Within LDA, the (10-10) surface of TaN [P-62m] (16.3 Å film) is found to have a mean distance to the closest neighbouring atom of 2.061 Å, a slab thickness between the outermost nuclei of 14.51 Å and a shortest interatomic distance d_min of 2.023 Å. The neutral V_Ga defect in AlCu₂GaO₄ [No. 164] (32-atom cell) was studied in PBE+U, where its total spin moment per cell equals 3 Bohr magnetons and its highest spin moment of any atom equals 0.252 Bohr magnetons.